Computed values

GaBr<sub>2</sub> (space group Cm); r²SCAN+rVV10; minimum nearest-neighbour distance for Ga: 2.327 Å